First-principles data

According to r2SCAN, a regular Si-Si bond with added N near the interface of nitrided SiO2 on Si(001) (1.2 Å from interface 1 on the Si side) (remark: one site in one model; shallow levels aren't counted) has an equilibrium charge state at EF = E_VBM of Si of 0.00 e and an equilibrium defect charge for the Fermi level at EC of Si of -1 e.